{"compound": "GeSb₂Te₄", "system": "nanosheet", "method": "r²SCAN+rVV10", "remark": "doubtful", "ionization energy [eV]": 4.7}
{"compound": "ZrS₂", "system": "nanosheet", "method": "WC", "ionization energy [eV]": 6.3}
{"compound": "HfPt₂SSe₅", "system": "nanosheet, uniaxial strain εxx = +1%, x ∥ shortest lattice vector", "method": "PW91", "remark": "doubtful", "ionization energy [eV]": 5.6}
{"compound": "In2Ga2SSe3", "system": "sheet, +0.75% biaxial strain in its plane", "method": "RPBE", "remark": "doubtful", "ionization energy [eV]": 5.6}
{"compound": "NbSeI₂", "system": "nanosheet, under an in-plane biaxial strain of -1.2%", "method": "PBEsol", "ionization energy [eV]": 5.2}
{"compound": "Mo₂SSe₃", "system": "nanosheet, uniaxially strained in-plane by +2%, normal to a shortest lattice vector, remaining dimensions unchanged", "method": "PBEsol", "remark": "doubtful", "ionization energy [eV]": 5.4}
{"compound": "Hf₄ZrSe₁₀", "system": "nanosheet, under an in-plane biaxial strain of +4.8%", "method": "HSEsol", "ionization energy [eV]": 6.6}
{"compound": "SnS", "system": "nanosheet", "method": "HSE06", "remark": "doubtful", "ionization energy [eV]": 7.2}
{"compound": "AgBiPCl", "system": "nanosheet", "method": "r2SCAN", "remark": "doubtful", "ionization energy [eV]": 4.1}
{"compound": "Cd₂PCl", "system": "nanosheet, uniaxial strain εyy = +0.8%, y in-plane and ⊥ shortest lattice vector", "method": "HSEsol", "remark": "doubtful", "ionization energy [eV]": 5.0}
{"compound": "In3GaSe4", "system": "sheet", "method": "HSE06@PBE", "remark": "doubtful", "ionization energy [eV]": 6.4}
{"compound": "PbO", "system": "nanosheet", "method": "PBEsol", "ionization energy [eV]": 4.6}
{"compound": "GeBiSbS₄", "system": "nanosheet", "method": "PBEsol", "remark": "doubtful", "ionization energy [eV]": 5.8}
{"compound": "WMoS₄", "system": "nanosheet, under an in-plane biaxial strain of -0.75%", "method": "PBE", "ionization energy [eV]": 5.8}
{"compound": "MoSeTe", "system": "nanosheet", "method": "HSEsol", "remark": "doubtful", "ionization energy [eV]": 5.2}
{"compound": "HfZrS₄", "system": "nanosheet, uniaxial strain εyy = +2%, y in-plane and ⊥ shortest lattice vector", "method": "PBE", "ionization energy [eV]": 6.4}